First-principles data

## Sc-Ni-Al compound ScNi2Al3 (P63/mmc, hexagonal), Cu substituting for Ni, 1 in 16
AM05 results
remark: doubtful: it includes the strain energy of another functional's geometry
ΔE_sub: 0.89 eV

## hafnium zirconium titanium selenide HfZrTi2Se8, Br substituting for Se (next to 2 Ti and 1 Zr) in a sheet, 1 in 32
PBEsol results
computed ε(lowest unoccupied) − ε(highest occupied): 0.000 eV

## copper aluminum germanide CuAlGe (F-43m, cubic), (110) surface, 8.1 Å film
r2SCAN results
average nearest-neighbor distance ⟨dNN⟩: 2.461 Å
slab thickness between the outermost nuclei: 6.159 Å
minimum distance between any two atoms: 2.411 Å

## VTeI (P21/m, monoclinic), 2D sheet, 2 layers
rSCAN results
ionization energy: 5.34 eV

## magnesium ruthenium arsenide MgRuAs (P4/nmm, tetragonal), neutral missing Ru atom, 24-atom cell, from the pure elements
HSE06 results
remark: doubtful: it includes the strain energy of another functional's geometry
defect formation enthalpy ΔHf: 0.96 eV

## Cu2ZnO4 (I41/amd), Cd substituting for Zn, 1 in 4
HSE06 results
remark: not the ground state
computed largest eigenvalue gap in the neighborhood of the Fermi level: 1.583 eV
computed ε(lowest unoccupied) − ε(highest occupied): 1.583 eV
total magnetic moment per cell: 16 μ_B
largest local magnetic moment (spin contribution): 1.104 μ_B

## PbGeTeO6 (P312, trigonal), vanadium substituting for Te, 1 in 6
PBEsol results
ΔE_sub: -2.83 eV

## Sr-Cu-Bi compound SrCuBi (P-6m2, hexagonal), (11-20) surface, 18.2 Å film
r2SCAN+rVV10+SOC results
work function: 3.40 eV